First-principles data

4H-SiC [#186], complex formed by B replacing Si and S replacing C (B(Si)–S(C)), 4H polytype, charge 0, C3v symmetry | HSE06 at r2SCAN's lattice | mean B–C distance (defect B to 3 C neighbours) 1.691 Å